trigonal PtSeTe in P$\bar{3}$m1, P$\bar{3}$m1-type order, 25% pairs of dissimilar atoms; r2SCAN+D3(BJ); volume: 22.7 Å3/atom
tetragonal Y$_{2}$S$_{2}$Te in I4/mmm, at 2 GPa; DFT-PBEsol; volume: 25.0 Å3/atom
ordered W$_{0.5}$Mo$_{0.5}$S$_{2}$, two-dimensional (2D) nanosheet, isotropic in-plane strain of -1%; GLLB-SC; effective mass of electrons: 0.40 m_e
monoclinic InGe$_{2}$TaTe$_{8}$ in Cm, uniaxial strain ∥ [010]: -0.75%; rev-vdW-DF2; DOS within ~0.4 eV of E$_{F}$: 0.371 states/eV per atom; E(ε) − E(0): 0.484 meV/atom; σ (uniaxial, tension positive): -0.401 GPa
SnZrHfPb3O9 in P3m1; MACE-MPA-0 (machine-learned potential); bulk modulus: 124 GPa
hexagonal Pd$_{6}$Ge$_{2}$Si in P$\bar{6}$; DFT-PBE; volume: 15.2 Å3/atom
hcp Fe, under biaxial strain of +1.5% in the (10$\bar{1}$0) plane; DFT-PBE (remark: doubtful); c: 3.943 Å; D$_{calc}$: 8.930 g/cm3; average nearest-neighbor distance: 2.428 Å; shortest Fe nearest-neighbour distance: 2.428 Å; d$_{max}$ from Fe to its first coordination shell: 2.495 Å; ε$_{zz}$ (z normal to the (10$\bar{1}$0) plane): -0.862 %; vs experimental value: unstrained Fe (α, bcc, Im-3m): density = 7.87 g/cm³ (298 K)
cubic SrSi$_{2}$, +2.25% (001) biaxial strain, out-of-plane dimension fixed; DFT-PBEsol; E(ε) − E(0): 8.849 meV/atom; half-trace of the in-plane stress tensor (compression negative): 2.793 GPa